1. Sc3AlC3 in Pmma: r²SCAN unscreened plasma energy of free electrons 3.45 eV, least unscreened plasma energy over polarisations 2.52 eV, lowest plasmon 11.98 eV, sunlight absorbed by an opaque piece 52 %, daylight through a 10 nm film 41 %, width of hyperbolic range 0.00 eV